Calculated properties

diamond cubic Si, Sb_{Si}–V_{Si} pair, charge -2, spin 1/2, about D3d symmetry, nucleus: Sb with 6 Si at 2.82 to 2.83 Å, part of the defect, 2.82 Å from the atom with the most spin by r2SCAN on HSE06 geometries (remark: probably depends on the cell's size; sensitive to the k-mesh; the isotropic part lacks core polarization; in a test radical the isotropic part was over 25% off the all-electron value) → isotropic part of the ¹²¹Sb hyperfine tensor 4831 MHz, ¹²¹Sb dipolar hyperfine coupling T (A∥ = a_iso + 2T) -8.01 MHz
monoclinic ZrO2 (P21/c), Sb on Zr's site, charge 0, spin 1/2, about C1 symmetry, nucleus: Sb with 6 O at 2.01 to 2.30 Å, part of the defect and with the most spin by DD-PBE0 on HSE06 geometries (remark: this charge is never the stable one; the isotropic part lacks core polarization) → isotropic part of the ¹²¹Sb hyperfine tensor 15810 MHz, ¹²¹Sb dipolar hyperfine coupling T (A∥ = a_iso + 2T) 75.4 MHz
β-Si3N4 (P63/m), Sb on N's site, charge -1, spin 1/2, on the N site with 3 Si at a mean 1.74 Å, about Cs symmetry, nucleus: Sb with 3 Si at 2.36 to 2.39 Å, part of the defect, 2.36 Å from the atom with the most spin by DD-PBE0 on HSE06 geometries (remark: this charge is never the stable one; the isotropic part lacks core polarization) → isotropic part of the ¹²¹Sb hyperfine tensor -31.0 MHz, ¹²¹Sb dipolar hyperfine coupling T (A∥ = a_iso + 2T) -3.09 MHz